Q: What does PBEsol+U give for the (100) facet of orthorhombic FeSbAs in Pmn21 (7.6 Å film) (remark: doubtful: it includes the strain energy of another functional's geometry)?
A: The surface energy is 1.42 J/m2.

Task: estimate the GGA-PBE result for the (11-20) facet of rhombohedral Al4InP2As3 in R3m (6.0 Å film) (remark: doubtful: it includes the strain energy of another functional's geometry).
Answer: surface energy 0.72 J/m2

Q: What does r²SCAN give for the (100) facet of orthorhombic MoTi3N2 in Imm2 (6.2 Å film)?
A: The surface energy is 1.98 J/m2.

Task: estimate the EAM (force field) result for the (100) surface of W5Mo2 in Fmmm (6.4 Å film).
Answer: surface energy 2.84 J/m2

Q: What does DFT-LDA give for the (101) surface of tetragonal BaFe2As2 in I4/mmm (11.4 Å film) (remark: doubtful: it includes the strain energy of another functional's geometry)?
A: The surface energy is 1.50 J/m2.

Task: estimate the GGA-PBE result for the (010) facet of orthorhombic NbWO4 in Cmmm (3.5 Å film).
Answer: surface energy 1.15 J/m2

Task: estimate the DFT-LDA result for the (110) facet of chalcopyrite GaCuSe2 (7.9 Å film) (remark: doubtful: it includes the strain energy of another functional's geometry).
Answer: surface energy 0.58 J/m2

Q: What does rSCAN give for the (100) facet of tetragonal BiZnK in P4/nmm (11.8 Å film) (remark: doubtful: it includes the strain energy of another functional's geometry)?
A: The surface energy is 0.26 J/m2.

Task: estimate the GGA-PBEsol result for the (11-20) surface of SnGeSSe in R3m (4.0 Å film).
Answer: surface energy 0.22 J/m2

Task: estimate the GGA-PBEsol result for the (001) surface of HfZrN2 in I41/amd (4.5 Å film).
Answer: surface energy 1.72 J/m2

Task: estimate the GGA-PBEsol result for the (010) surface of CuAuTe in Cmcm (13.3 Å film).
Answer: surface energy 0.28 J/m2

Q: What does GGA-PBEsol give for the (001) facet of rutile (TiO2) (7.4 Å film)?
A: The surface energy is 1.79 J/m2.
Experimentally, TiO2 (rutile, P42/mnm) has a mean surface energy of 2.2 J/m² (anhydrous surface).